Simulation summary

HfS2 (P-3m1) with 4.17% of the Hf sites occupied by V (6.2×10²⁰ cm⁻³), periodically doped bulk layered solid, neutral dopants, cell held at the pristine r2SCAN+rVV10 size and shape, no spin-orbit interaction; r2SCAN on r2SCAN+rVV10 geometries (remark: not checked against measurements); mean energy of the second-lowest minority-spin V d level in the conduction band (above the valence band edge): 2.83 eV; bottom of the second-lowest minority-spin V d level in the conduction band (above the valence band edge): 2.68 eV; top of the second-lowest minority-spin V d level in the conduction band (above the valence band edge): 3.06 eV; filling of the second-lowest minority-spin V d level in the conduction band: 0.0 %; share on V of the second-lowest minority-spin V d level in the conduction band: 37 %
β-Ga2O3 (C2/m) with V on 8.33% of the Ga sites (3.2×10²¹ cm⁻³), periodic array of neutral dopants, site beside 6 O, at the undoped r2SCAN lattice, no spin-orbit coupling; TASK on r2SCAN geometries (remark: not checked against measurements); mean energy of the second-lowest minority-spin V d level in the conduction band (above the valence band edge): 6.85 eV; bottom of the second-lowest minority-spin V d level in the conduction band (above the valence band edge): 6.13 eV; top of the second-lowest minority-spin V d level in the conduction band (above the valence band edge): 8.61 eV; filling of the second-lowest minority-spin V d level in the conduction band: 0.0 %; share on V of the second-lowest minority-spin V d level in the conduction band: 65 %
4H polytype of SiC (P6₃mc) with vanadium substituted for 2.78% of its silicon atoms (1.3×10²¹ dopants per cm³), neutral dopant in a periodic supercell, quasi-cubic site with 4 C neighbors, undoped r2SCAN lattice parameters, Cs site symmetry, without SOC; r2SCAN (remark: not checked against measurements; another form is close in energy, and other methods may prefer it); mean energy of the second-lowest minority-spin V d level in the conduction band (above the valence band edge): 4.49 eV; bottom of the second-lowest minority-spin V d level in the conduction band (above the valence band edge): 4.20 eV; top of the second-lowest minority-spin V d level in the conduction band (above the valence band edge): 4.77 eV; filling of the second-lowest minority-spin V d level in the conduction band: 0.0 %; share on V of the second-lowest minority-spin V d level in the conduction band: 31 %